crystal & system & functional & remark & non-dissociative adsorption energy (negative if bound) [eV] \\
\hline
non-crystalline SiO$_2$ with 4.1 surface OH groups per square nanometer & (3-aminopropyl)triethoxysilane adsorbed, 1.45 nm² of surface per supercell & r²SCAN+rVV10 & not checked against measurements; one patch of a glass that a learned potential made; the slab has a lower form & -1.75 \\